When K$_{4}$CdSF$_{4}$ [I4/mmm, no. 139] is calculated with derived from G0W0 from HSE06, the G0W0 correction to the HSE06 band gap is 0.92 eV.
When NiSc$_{2}$O$_{3}$(O$_{2}$) [C2/c, no. 15] is calculated with r²SCAN+U, the calculated lowest direct bandgap is 2.68 eV.